Compound, Symmetry, Functional, Result
Ga3Al4P7, "I-4m2, tetragonal", PBEsol, lowest optical phonon at the zone centre (negative if imaginary) 61.93 cm⁻¹; mean lattice thermal conductivity at 300 K 35.73 W/(m K); lattice thermal conductivity across the c axis at 300 K 42.75 W/(m K); mean lattice thermal conductivity at 300 K with a single isotope of each element 36.53 W/(m K)
LaTiNiAs2, "I-4m2, tetragonal", r²SCAN-L, volume 19.6 Å³/atom
CsCaCl3, "P4/mbm, tetragonal", HSE06, computed band gap 6.93 eV
RuNi2Ge4, R-3m, MACE-MPA-0 (machine-learned potential), bulk modulus 127 GPa